First-principles data

DFT (r2SCAN) gives Cd replacing Ga (site 1 of 3) in Sn₃Ga₃Au₄ (P3m1) (dopant: Cd, 16.7%) a density of states within about 0.4 eV of the Fermi level of 0.334 states/eV per atom.

DFT (r2SCAN) predicts that face-centered cubic platinum has a density of states within about 0.4 eV of the Fermi level of 1.492 states/eV per atom, a shear modulus (Hill average) of 53.54 GPa, a Young's modulus (Hill average) of 150.8 GPa, an elastic constant C11 of 334.9 GPa, an elastic constant C12 of 243.2 GPa and an elastic constant C44 of 59.38 GPa. Experimentally, it has a shear modulus of 62.2 GPa, a Young's modulus of 168 GPa (fcc), a C11 of 346.7 GPa (single crystal, 300 K), a C12 of 251 GPa (fcc) and a C44 of 76.5 GPa (single crystal, 300 K).

r²SCAN+SOC gives a neutral Mo vacancy in CuMoTiHf (P4mm) (supercell of 32 atoms) a density of states within about 0.4 eV of the Fermi level of 0.921 states/eV per atom.

DFT (PBEsol) gives ordered Ba₀.₅Ca₀.₅ZnSn (C2/m) a density of states within about 0.4 eV of the Fermi level of 0.285 states/eV per atom.